The band of the antisymmetric C-H stretch of CH3 bonded to O (the higher in wavenumber of 2 such; 3 modes per cell) at the reacting site after the step O-H* + O-Hf(OMe)3* → (O)2Hf(OMe)2* + MeOH (earlier: Hf(OMe)4 monomer binds at O-H and loses OMe as MeOH) on amorphous SiO$_2$ slab bearing 4.1 OH per square nanometer of surface (supercell cross-section 1.5 nm²) was studied in r2SCAN+rVV10 (remark: such values missed their lab check in r2SCAN+rVV10; one small patch, and a learned potential made the glass; the product may have lower forms), where its harmonic wavenumber (intensity-weighted mean) equals 3070 cm-1, its anharmonic wavenumber (Morse estimate) equals 2938 cm-1 and its harmonic wavenumber with D in place of H equals 2276 cm-1. Within rev-vdW-DF2, the Al(CH$_3$)Cl* fragmentation step giving AlCl* + CH$_3$* on an Rh(100) slab (remark: the saddle is mainly another motion than the bond's breaking) is found to have a Al-C distance in the transition state (breaking bond) of 2.33 Å, a magnitude of the transition state's imaginary frequency (rigid slab) of 47 cm-1, a net Bader charge on the adsorbate in the transition state of 0.91 e and a zero-point correction to the forward barrier of -0.01 eV. Within DFT-r2SCAN, a $\mathrm{Mg_{B}}$-$\mathrm{H_{i}}$ pair in cubic BN (charge 0, nearly C3v symmetry, atom: the defect's H, with 1 N as neighbours) is found to have a distance H···N (to the nearest acceptor that the N-H faces) of 1.71 Å, a distance N···N (to the nearest acceptor that the N-H faces) of 2.35 Å and an angle N-H···N (to the nearest acceptor that the N-H faces) of 118 degrees. The etch step (*Ge)Ge(OH)3 + H2O(g) + NH3(g) → *GeH + Ge(OH)4(g) + NH3(g) (H2O breaking the last Ge-Ge back bond, with NH3 as the proton's relay; once the site has reacted with 2 H2O) on Ge(100)(2×1) with two H atoms per dimer (one on each Ge) (supercell cross-section 1.28 nm²) was studied in HSE06-D3(BJ)//r2SCAN+rVV10 (remark: r2SCAN+rVV10 missed its lab check on barriers), where its activation barrier (from the adsorbed state) equals 1.05 eV, its transition-state energy (relative to the separated reactants) equals 0.03 eV and its overall barrier (largest rise from any state to a later one, desorption included) equals 1.41 eV. Within G0W0@ωB97X-D3(BJ)//ωB97X-D3(BJ), gaseous Ti(NH2)(NMe2)2 (name: amidobis(dimethylamido)titanium) (remark: not checked against measurements) is found to have a binding energy of occupied level 13 (counted from the highest, with levels of like energy grouped) of 15.3 eV, a binding energy of occupied level 14 (counted from the highest, with levels of like energy grouped) of 15.7 eV, a binding energy of occupied level 15 (counted from the highest, with levels of like energy grouped) of 15.8 eV, a binding energy of occupied level 16 (counted from the highest, with levels of like energy grouped) of 19.7 eV, a binding energy of occupied level 17 (counted from the highest, with levels of like energy grouped) of 22.7 eV and a binding energy of occupied level 18 (counted from the highest, with levels of like energy grouped) of 25.3 eV. An N atom (bonded to 2 C and Hf, and to W of the surface) of intact adsorbed HfCp(NMe2)3 on adsorbate-free W(110) (coverage 0.88 × 10¹⁴ cm⁻²) was studied in RPBE ΔSCF on r2SCAN+rVV10 geometries (remark: its lab check passed, but had no case like this; partly dissociated, with a bond stretched by over 18%), where its core-level N 1s binding energy (from the Fermi level, calibrated to one measured line) equals 398.52 eV. Within DFT-r2SCAN, a Zn atom (neighbours O at 1.93, 1.95, 1.97 and 2.06 Å; nearest metal Zn at 2.98 Å; 2.24 Å from the defect) at an O vacancy (charge +2; the missing O was bonded to 1 Ga and 3 Zn; nearest metals Ga at 1.8 Å, Zn at 2.2 Å, Zn at 2.3 Å, Zn at 2.3 Å and Zn at 3.1 Å) in amorphous GaZnO_x (Ga/Zn = 1/2) (remark: not checked against measurements; a learned potential made the glass; without the cell's charged background, about 0.2 eV higher per unit of positive charge; with the core hole its sign may differ) is found to have an initial-state Zn 1s binding-energy shift (relative to its element's mean in the defect-free film) of 0.53 eV and an initial-state Zn 1s binding-energy shift (relative to the same atom without the defect) of 0.89 eV. $\mathrm{Cd_{N}}$ in Nb$_2$N (space group P$\bar{3}$1m) (lowest-energy inequivalent site) was studied in RPBE on r2SCAN geometries (remark: not checked against measurements), where its solution energy (against bulk Cd and N2) equals 8.79 eV. Within RPBE on r2SCAN geometries, $\mathrm{Zn_{Ti}}$ in AlTi$_2$C (space group P6$_3$/mmc) (remark: not checked against measurements) is found to have a solution energy (against bulk Zn and bulk Ti) of 3.04 eV. Within DFT-r2SCAN, an O atom (bonded to 1 In and 3 Ga; 3.41 Å from the defect) at interstitial H (charge +1; as a hydroxyl; nearest metals Ga at 2.2 Å, Ga at 2.4 Å, Ga at 2.7 Å, Ga at 2.7 Å and Ga at 2.8 Å) in amorphous InGaO_x (In/Ga = 1/2) (remark: not checked against measurements; a learned potential made the glass; includes a lasting rearrangement of the glass; without the cell's charged background, about 0.2 eV higher per unit of positive charge; with the core hole its sign may differ) is found to have an initial-state O 1s binding-energy shift (relative to its element's mean in the defect-free film) of 0.74 eV and an initial-state O 1s binding-energy shift (relative to the same atom without the defect) of 0.03 eV. Within r2SCAN ΔSCF on r2SCAN+rVV10 geometries, a surface Hf atom (bonded to 7 O, and to N of the adsorbate; 1.8 Å below the adsorbate-free surface's top heavy atom) beside intact adsorbed NH on HfO$_2$($\bar{1}$11) (monoclinic, hydroxylated, 2.3 terminal OH nm⁻² + 2.3 bridging OH nm⁻²) (coverage 0.76 × 10¹⁴ cm⁻²) (remark: its lab check passed, but had no case like this; its calibration, in a metal, may not carry over; less sure for a transition metal in a compound) is found to have a core-level Hf 4f7/2 binding energy (from the vacuum level of the adsorbate-free surface, calibrated to one measured line) of 21.44 eV. The ligand transfer F* + SiCl3(CH3) → Cl* + SiFCl2(CH3), which hands Cl to a top Zn atom (originally bonded to 5 F) on ZnF$_2$ surface with (110) orientation (1.65 nm^2 surface supercell) was studied in rev-vdW-DF2//r2SCAN+rVV10 (remark: not checked against measurements), where its energy of the most strongly bound state found (relative to the separated reactants) equals -1.55 eV and its reaction energy (from the most strongly bound state found to the separated products) equals 0.79 eV.